Simulation summary

Ag1 Hg1 O2 (#14) by r²SCAN -> magnetic moment 0.0 μB per atom
NbO2Br (Pnma) by r²SCAN+rVV10 -> average volume per atom 17 Å3/atom
La2 S2 Se1 (#122) by r²SCAN -> ΔE_f -2.4 eV/atom
I2 Mn2 Pt1 Te3 (#164) by r²SCAN+rVV10 -> crystallographic density D_x 6.93 g cm⁻³, energy relative to competing phases 17 meV per atom, E_coh per atom 3.52 eV/atom, electronic DOS g(E_F) 0.15 per eV per atom
Cd1 Hg2 Po4 Zn1 (#121) by HSE -> theoretical bandgap energy 0.0 eV
Ba1 K2 O6 Os1 (#7) by GGA-PBE -> average volume per atom 17 Å3/atom
Ba1 Fe2 O8 P2 (#2) by r²SCAN -> average volume per atom 12 Å3/atom
Fe4 Mo1 Si3 (#229) by GGA-PBE -> magnetic moment 0.0 μB per atom